DFT results

crystal	symmetry	system	theory	remark	tungsten-183 principal hyperfine parameter of least magnitude [MHz]	¹⁸³W hyperfine tensor principal value of intermediate magnitude [MHz]	¹⁸³W principal hyperfine coupling constant of largest magnitude [MHz]
diamond cubic Si	Fd-3m	W on Si's site, charge 0, spin 1, about Td symmetry, nucleus: W with 4 Si at 2.44 to 2.45 Å, part of the defect and with the most spin	DFT-HSE06	transition-metal guests' couplings missed their lab check; much of the isotropic part may be the PAW potential's error; the PAW potential made test molecules' isotropic parts too large; the orbital term is left out, and may be large; the isotropic part lacks core polarization; in a test radical the isotropic part was over 25% off the all-electron value	-37.8	-37.8	-37.8
monoclinic hafnium dioxide	-	Wᵢ defect, charge +1, spin 1/2, about C1 symmetry, nucleus: W with 6 O at 2.09 to 2.21 Å and 4 Hf at 2.59 to 2.84 Å, part of the defect and with the most spin	DFT-HSE06	transition-metal guests' couplings missed their lab check; much of the isotropic part may be the PAW potential's error; the PAW potential made test molecules' isotropic parts too large; the orbital term is left out, and may be large; the isotropic part lacks core polarization; in a test radical the isotropic part was over 25% off the all-electron value	221	239	270